First-principles data

interstitial H near the interface of Al2O3 on As-terminated In0.5Ga0.5As(001), 0.3 Å into the amorphous Al2O3 from interface 2, the lower As-terminated (001) face of In0.5Ga0.5As against Al2O3, bonded to 1 O at charge +1, bonded to 2 Al at charge -1 by HSE06 hybrid DFT (remark: one site in one model; one charge is only metastable; includes a wider rearrangement of the stack; the H stays a proton, with its electrons on the stack's own atoms; this method missed its lab check) -> thermodynamic charge transition level ε(+1/0) referenced to the In0.5Ga0.5As valence band maximum 0.83 eV, trap level (+1/0) below EC of In0.5Ga0.5As -0.32 eV, (+1/0) charge transition level above the a-Al2O3 VBM 4.43 eV, thermodynamic transition level (+1/0), energy below the conduction band minimum of amorphous Al2O3 1.01 eV